DFT results

crystal, space group, system, functional, result
tetragonal Ca1 In2 Sn1, "P4/mmm, tetragonal", "wavelength: 499, thickness: 10", DFT (r2SCAN), smallest eigenvalue of the plasma frequency tensor 7.60 eV; ratio of the second-largest to the largest principal plasma energy 0.94; optical reflectance for 499 nm light 77 %; plasmonic quality factor −ε1/ε2 at 499 nm 1.40; L* value 91; redness (a*) 1
tetragonal C1 Mg3 Ti1, "P4/mmm, tetragonal", -, DFT (r2SCAN), average volume per atom 16.8 Å³/atom